DFT results

Q: What does r2SCAN+rVV10 give for the band of the antisymmetric deformation of SiH3 bonded to Si (2 modes per cell) at the reacting site after the step Si2H6(g) → Si2H5* + H* (at the two atoms of one dimer (bare Si and bare Ge)) on Si(001)-(2×1) slab with the remaining surface sites passivated by hydrogen (2.4 nm² cell) (remark: the product may have lower forms)?
A: The ν̃_harm of the band's lowest-wavenumber component is 934 cm^-1, the harmonic wave number of the uppermost mode in the band is 941 cm^-1, the harmonic vibrational wavenumber for light polarised along the surface normal is 940 cm^-1 and the harmonic wavenumber ν̃ probed by an in-plane electric field is 934 cm^-1.

Task: estimate the r2SCAN+rVV10 result for the band of the rock of CH3 bonded to C (the 2nd highest in wavenumber of 3 such; 3 modes per cell) at the reacting site before the step O-H* + O-Hf(NEtMe)3* → (O)2Hf(NEtMe)2* + HNEtMe (earlier: Hf(NEtMe)4 binds at O-H and loses NEtMe as HNEtMe) on a-SiO2 with 4.1 surface OH sites per nm² (1.5 nm² cell) (remark: such values missed their lab check in r2SCAN+rVV10; one small patch, and a learned potential made the glass).
Answer: ν̃_harm of the band's lowest-wavenumber component 885 cm^-1 and harmonic wave number of the uppermost mode in the band 899 cm^-1

Q: What does r2SCAN+rVV10 give for the band of the Al-F stretch of F bonded to Al (mixed with the motion of the slab's own bonds; 7 modes per cell) on fluorinated α-Al2O3(0001), with 5.1 terminal F and 5.1 bridging F per nm² (1.4 nm² cell) (remark: such values missed their lab check in r2SCAN+rVV10)?
A: The ν̃_harm of the band's lowest-wavenumber component is 918 cm^-1 and the harmonic wave number of the uppermost mode in the band is 945 cm^-1.

Q: What does r2SCAN+rVV10 give for the band of the bend of GeH bonded to Ge and two Si (2 modes per cell) at the reacting site after the step Si-H* + HfCl4 → Si-HfCl3* + HCl on Si0.5Ge0.5(100)-(2×1), with one H on each dimer atom (1.2 nm² cell) (remark: one random arrangement of the alloy; the product may have lower forms)?
A: The ν̃_harm of the band's lowest-wavenumber component is 562 cm^-1 and the harmonic wave number of the uppermost mode in the band is 568 cm^-1.

Q: What does r2SCAN+rVV10 give for the band of the rock of CH3 bonded to N (mixed with the rock of CH3 bonded to C; the 3rd highest in wavenumber of 3 such; 3 modes per cell) at the reacting site after the step Hf(NEtMe)4 → Hf(NEtMe)3* + NEtMe* on bare β-Si3N4(0001) (1.5 nm² cell) (remark: such values missed their lab check in r2SCAN+rVV10; the product may have lower forms)?
A: The ν̃_harm of the band's lowest-wavenumber component is 1066 cm^-1 and the harmonic wave number of the uppermost mode in the band is 1095 cm^-1.

Task: estimate the r2SCAN+rVV10 result for the band of the Al-O stretch of OH bonded to Al (mixed with the motion of the slab's own bonds; 8 modes per cell) on AlN(0001) with three OH and one H2O per four surface Al atoms (one adsorbate on each) (1.0 nm² cell) (remark: the slab has an unscreened polarization field; noisy force constants).
Answer: ν̃_harm of the band's lowest-wavenumber component 692 cm^-1 and harmonic wave number of the uppermost mode in the band 739 cm^-1

Q: What does r2SCAN+rVV10 give for the band of the bend of SiH bonded to Ge and two Si (2 modes per cell) at the reacting site after the step Si2H6(g) → Si2H5* + H* (at the two atoms of one dimer (bare Si and bare Si)) on clean Si0.75Ge0.25(001)-2×1 (2.4 nm² cell) (remark: the product may have lower forms)?
A: The ν̃_harm of the band's lowest-wavenumber component is 610 cm^-1 and the harmonic wave number of the uppermost mode in the band is 622 cm^-1.

Q: What does r2SCAN+rVV10 give for the band of the Ge-H stretch of GeH bonded to three Ge (2 modes per cell) at the reacting site after the step SiH2Cl2(g) → SiHCl2* + H* (at two bonded surface atoms (bare Ge and bare Ge)) on otherwise H-covered Ge(110) (1.4 nm² cell) (remark: the product may have lower forms)?
A: The ν̃_harm of the band's lowest-wavenumber component is 2056 cm^-1 and the harmonic wave number of the uppermost mode in the band is 2068 cm^-1.

Task: estimate the r2SCAN+rVV10 result for the band of the torsion of OH bonded to Ga (mixed with the bend of OH bonded to two Zn; 2 modes per cell) on a-InGaZnO4 with 6.9 surface OH sites per nm² (1.2 nm² cell) (remark: such values missed their lab check in r2SCAN+rVV10; one small patch, and a learned potential made the glass).
Answer: ν̃_harm of the band's lowest-wavenumber component 512 cm^-1, harmonic wave number of the uppermost mode in the band 521 cm^-1, harmonic vibrational wavenumber for light polarised along the surface normal 514 cm^-1 and harmonic wavenumber ν̃ probed by an in-plane electric field 519 cm^-1

Q: What does r2SCAN+rVV10 give for the band of the rock of CH3 bonded to Si (mixed with the antisymmetric Si-C stretch of CH3 bonded to Si; the 2nd highest in wavenumber of 3 such; 2 modes per cell) at the reacting site after the step O-H* + SiMe3(NMe2) → O-SiMe3* + HNMe2 on In2O3(111) (bixbyite, hydroxylated, 3.4 bridging OH/nm²) (1.8 nm² cell) (remark: such values missed their lab check in r2SCAN+rVV10; noisy force constants; the product may have lower forms)?
A: The ν̃_harm of the band's lowest-wavenumber component is 730 cm^-1 and the harmonic wave number of the uppermost mode in the band is 760 cm^-1.

Task: estimate the r2SCAN+rVV10 result for the band of the O-H stretch of hydrogen-bonded OH bonded to two Hf (3 modes per cell) at the reacting site before the step O-H* + HfI4 → O-HfI3* + HI on hydroxylated m-HfO2(-111) surface (OH coverage: 2.3 nm⁻² terminal, 2.3 nm⁻² bridging) (1.3 nm² cell) (remark: such values missed their lab check in r2SCAN+rVV10).
Answer: ν̃_harm of the band's lowest-wavenumber component 3109 cm^-1 and harmonic wave number of the uppermost mode in the band 3114 cm^-1

Task: estimate the r2SCAN+rVV10 result for the band of the bend of SH bonded to three Zn (mixed with the rock of SH2 bonded to Zn; bend of SH bonded to Zn; 5 modes per cell) on H2S-covered zinc-blende ZnS(110) (one molecule per topmost Zn, degree of dissociation into SH and H equal to 1/3) (1.2 nm² cell).
Answer: ν̃_harm of the band's lowest-wavenumber component 559 cm^-1, harmonic wave number of the uppermost mode in the band 618 cm^-1, harmonic vibrational wavenumber for light polarised along the surface normal 581 cm^-1 and harmonic wavenumber ν̃ probed by an in-plane electric field 576 cm^-1

Task: estimate the r2SCAN+rVV10 result for the band of the O-H stretch of weakly hydrogen-bonded OH bonded to Hf and three Mg (2 modes per cell) at the reacting site after the step O-H* + HfCl4 → O-HfCl3* + HCl on hydroxylated MgO(111), with 13.1 bridging OH per nm² (0.9 nm² cell) (remark: such values missed their lab check in r2SCAN+rVV10; the product may have lower forms).
Answer: ν̃_harm of the band's lowest-wavenumber component 3678 cm^-1 and harmonic wave number of the uppermost mode in the band 3682 cm^-1

Q: What does r2SCAN+rVV10 give for the band of the skeletal bend at C bonded to As and three C (mixed with the C-C stretch of CH3 bonded to C; rock of CH3 bonded to C; the highest in wavenumber of 3 such; 2 modes per cell) at the reacting site after the step AsH2C(CH3)3(g) → AsHC(CH3)3* + H* (at two bonded surface atoms (bare Al and bare As)) on clean AlAs(110) (1.4 nm² cell) (remark: the product may have lower forms)?
A: The ν̃_harm of the band's lowest-wavenumber component is 1226 cm^-1 and the harmonic wave number of the uppermost mode in the band is 1236 cm^-1.

Q: What does r2SCAN+rVV10 give for the band of the bend of NH bonded to three Ti (the 2nd highest in wavenumber of 3 such; 10 modes per cell) on TiN(111), with a full layer of NH in the places of the next N (0.9 nm² cell) (remark: such values missed their lab check in r2SCAN+rVV10; an idealized termination; less sure, as it couples to atoms that were held)?
A: The ν̃_harm of the band's lowest-wavenumber component is 620 cm^-1 and the harmonic wave number of the uppermost mode in the band is 647 cm^-1.

Task: estimate the r2SCAN+rVV10 result for the band of the bend of CH bonded to three Si (2 modes per cell) at the reacting site after the step SiH4(g) → SiH3* + H* (at an atom of a step's edge and the lower terrace's nearest (bare Si and bare C); with very narrow terraces) on otherwise H-covered 4H-SiC(000-1) with bilayer steps (2.6 nm² cell) (remark: the product may have lower forms).
Answer: ν̃_harm of the band's lowest-wavenumber component 955 cm^-1 and harmonic wave number of the uppermost mode in the band 962 cm^-1